Computed values

## C₁₄H₁₀ClNO₂ (P-1)
r2SCAN+rVV10 shifted to the HSE06 gap results
refractive index (589 nm, 33° from c): 1.68
RI at 589 nm (vibration direction 21° from b): 1.87
RI at 589 nm (vibration direction 49° from a): 1.96

## K₂IrTe₃O₁₂ (C2/m)
r2SCAN shifted to the HSE06 gap results
n(589 nm) nearly ⊥ ab: 2.01
refractive index along the b axis at 589 nm: 2.22
RI at 589 nm (vibration direction 9° from a): 2.41

## LiLaSbH (P4/nmm)
r2SCAN shifted to the HSE06 gap + SOC results
index of refraction at 589 nm for light polarized perpendicular to the c-axis: 4.29
index of refraction for c-polarized light (589 nm): 3.67

## CeCuSe₂ (P2₁/c)
r2SCAN shifted to the HSE06 gap results
RI at 589 nm (vibration direction 8° from a): 2.97
refractive index along the b axis at 589 nm: 3.11
n(589 nm) nearly ⊥ ab: 3.22

## TlBeMnS₃ (Cmcm)
r2SCAN shifted to the HSE06 gap results
refractive index na at 589 nm: 3.46
refractive index along the b axis at 589 nm: 3.05
index of refraction for c-polarized light (589 nm): 2.88

## Tl₂TiGe₃O₉ (P6₃/m)
r2SCAN shifted to the HSE06 gap results
index of refraction at 589 nm for light polarized perpendicular to the c-axis: 2.06
index of refraction for c-polarized light (589 nm): 2.10

## matteuccite (NaHSO₄·H₂O)
r2SCAN shifted to the HSE06 gap results
refractive index (589 nm, 45° from c): 1.47
refractive index along the b axis at 589 nm: 1.51
RI at 589 nm (vibration direction 18° from a): 1.51
experiment: refractive index = 1.43 (at 589 nm, least principal value, 298 K)

## Tm₂Cu₂O₅ (Pna2₁)
r2SCAN shifted to the HSE06 gap results
refractive index na at 589 nm: 2.06
refractive index along the b axis at 589 nm: 1.96
index of refraction for c-polarized light (589 nm): 2.04

## Sr3RhCmO6 (R-3c)
r2SCAN shifted to the HSE06 gap results
index of refraction at 589 nm for light polarized perpendicular to the c-axis: 2.10
index of refraction for c-polarized light (589 nm): 2.25

## C₁₆H₂₀FeLiN (P-1)
r2SCAN+rVV10 shifted to the HSE06 gap results
refractive index (589 nm, 27° from c): 1.72
RI at 589 nm (vibration direction 19° from b): 1.74
RI at 589 nm (vibration direction 30° from a): 1.84

## Bi₁₄Mo₅O₃₆ (C2)
r2SCAN shifted to the HSE06 gap results
RI at 589 nm (vibration direction 16° from a): 2.37
refractive index along the b axis at 589 nm: 2.39
refractive index (589 nm, 25° from c): 2.41

## Cs₃MnO₄ (Imm2)
r2SCAN+U shifted to the HSE06 gap results
refractive index na at 589 nm: 1.82
refractive index along the b axis at 589 nm: 1.83
index of refraction for c-polarized light (589 nm): 1.83

## AlTeI (C2/m)
r2SCAN+rVV10 shifted to the HSE06 gap results
RI at 589 nm (vibration direction 58° from a): 2.36
refractive index (589 nm, 31° from c): 2.48
refractive index along the b axis at 589 nm: 2.50

## Y4Zr3O12 (P1)
r2SCAN shifted to the HSE06 gap results
refractive index (589 nm, 57° from c): 2.00
RI at 589 nm (vibration direction 24° from a): 2.04
RI at 589 nm (vibration direction 34° from b): 2.04

## BaBiO(AsO4) (P-1)
r2SCAN shifted to the HSE06 gap results
refractive index (589 nm, 35° from c): 1.91
refractive index n for 589 nm light polarised nearly perpendicular to (010): 1.93
RI at 589 nm (vibration direction 48° from a): 1.97

## C₈H₉NO₅S (P-1)
r2SCAN+rVV10 shifted to the HSE06 gap results
RI at 589 nm (vibration direction 18° from a): 1.55
refractive index (589 nm, 33° from c): 1.91
refractive index n for 589 nm light polarised nearly perpendicular to (010): 2.03